Simulation summary

compound; space group; system; method; total energy per atom referenced to zero strain [meV per atom]; mean in-plane stress (negative in compression) [GPa]
Ba4SrAu2S7O; Cm; +1.5% biaxial strain in the (100) plane; PBEsol; 1.766; 0.715